DFT results

KNaTeBr2Cl4 (space group C2)
functional: r2SCAN
maximum phonon frequency at Γ (simulation cell): 263.2 1/cm
excess enthalpy over a mechanical mixture of P312 KNaTeBr6 and P312 KNaTeCl6: -1.047 meV/atom

Cs2Li4Br5Cl (space group I-42m)
functional: HSE06
maximum phonon frequency at Γ (simulation cell): 366.2 1/cm
excess enthalpy over a mechanical mixture of P-4m2 CsLi2Br3 and P-4m2 CsLi2Cl3: -3.880 meV/atom

ordered HgTe0.5S0.5 (space group P-4m2)
functional: PBEsol
maximum phonon frequency at Γ (simulation cell): 236.0 1/cm
excess enthalpy over a mechanical mixture of F-43m HgTe and F-43m HgS: 31.09 meV/atom

Ge2STe3 (space group Cm)
functional: r2SCAN+D3(BJ)
maximum phonon frequency at Γ (simulation cell): 382.7 1/cm

InAsO4 (space group Cmmm)
functional: LDA
maximum phonon frequency at Γ (simulation cell): 772.7 1/cm

Sn3SeTeS (space group C2)
functional: N12
remark: doubtful: the cells may differ in a second way, such as a distortion that only some of them made, so their differences needn't come from the stated change
maximum phonon frequency at Γ (simulation cell): 183.4 1/cm

ScMnNi2 (space group P4/mmm)
functional: SevenNet-0 (machine-learned potential)
remark: doubtful: it relaxed to a cell whose proportions differ from the given one's by over 8%
maximum phonon frequency at Γ (simulation cell): 240.8 1/cm

SrAlInSnO6 (space group R3)
functional: r2SCAN
maximum phonon frequency at Γ (simulation cell): 604.7 1/cm
excess enthalpy over a mechanical mixture of R-3 SrIn2SnO6 and R-3 SrAl2SnO6: 24.58 meV/atom

MoW3O12 (space group P4)
functional: r2SCAN
maximum phonon frequency at Γ (simulation cell): 1069 1/cm

Ag2GaBSeS3 (space group P1)
functional: HSE06
maximum phonon frequency at Γ (simulation cell): 640.3 1/cm
excess enthalpy over a mechanical mixture of I-4 Ag2GaBS4 and I-4 Ag2GaBSe4: 2.271 meV/atom

LiAgNb2O6 (space group R3)
functional: PBEsol
maximum phonon frequency at Γ (simulation cell): 868.0 1/cm

LiAuS (space group Cmme)
functional: PBEsol
maximum phonon frequency at Γ (simulation cell): 390.1 1/cm

VIrRh2 (space group P4/mmm)
functional: PET-OMAD-S (machine-learned potential)
maximum phonon frequency at Γ (simulation cell): 270.5 1/cm
excess enthalpy over a mechanical mixture of Pm-3m VIr3 and Pm-3m VRh3: -3.787 meV/atom

ordered Hf0.5Zr0.5O2 (space group Pc)
functional: PBEsol
maximum phonon frequency at Γ (simulation cell): 746.2 1/cm
excess enthalpy over a mechanical mixture of P21/c HfO2 and P21/c ZrO2: 0.459 meV/atom

ordered HfTe0.25Se0.75 (space group C2)
functional: r2SCAN
maximum phonon frequency at Γ (simulation cell): 228.2 1/cm
excess enthalpy over a mechanical mixture of I41md HfSe and I41md HfTe: 42.54 meV/atom

CdZn2TeSe2 (space group Cm)
functional: r2SCAN
maximum phonon frequency at Γ (simulation cell): 210.5 1/cm

ordered Mo0.5W0.5Co3 (space group Cmmm)
functional: EAM (force field)
maximum phonon frequency at Γ (simulation cell): 293.0 1/cm
excess enthalpy over a mechanical mixture of I4/mmm MoCo3 and I4/mmm WCo3: -1.007 meV/atom

CsBeBr3 (space group C2/m)
functional: r2SCAN
maximum phonon frequency at Γ (simulation cell): 533.4 1/cm

V2O5 (space group P-1), at 3 GPa
functional: r2SCAN
maximum phonon frequency at Γ (simulation cell): 1025 1/cm

anatase-type SnO2 (space group I41/amd)
functional: PET-OMat-S (machine-learned potential)
maximum phonon frequency at Γ (simulation cell): 698.8 1/cm

SnGe3O4 (space group R3)
functional: r2SCAN
maximum phonon frequency at Γ (simulation cell): 501.5 1/cm
excess enthalpy over a mechanical mixture of P213 SnO and P213 GeO: -7.563 meV/atom

As2SSe2 (space group C2/m)
functional: PET-OMat-S+D3(BJ) (machine-learned potential)
maximum phonon frequency at Γ (simulation cell): 259.8 1/cm

ordered Al0.5Ga0.5Se2 (space group P1)
functional: r2SCAN+D3(BJ)
maximum phonon frequency at Γ (simulation cell): 435.0 1/cm
excess enthalpy over a mechanical mixture of P-1 GaSe2 and P-1 AlSe2: 1.476 meV/atom

ordered Zr0.5Ti0.5S3 (space group Pm)
functional: SevenNet-0+D3(BJ) (machine-learned potential)
maximum phonon frequency at Γ (simulation cell): 561.7 1/cm
excess enthalpy over a mechanical mixture of P21/m ZrS3 and P21/m TiS3: 13.14 meV/atom